DFT results

bare Ta(110), C atom (bonded to 3 F and C; one of 2 alike) of intact adsorbed hexafluoroacetylacetone (enol), coverage 0.81 per nm² | r2SCAN+rVV10 | shortest bond length C-F: 1.34 Å | longest bond length C-F: 1.35 Å | bond length C-C: 1.51 Å | height above the adsorbate-free surface's top heavy atom: 3.2 Å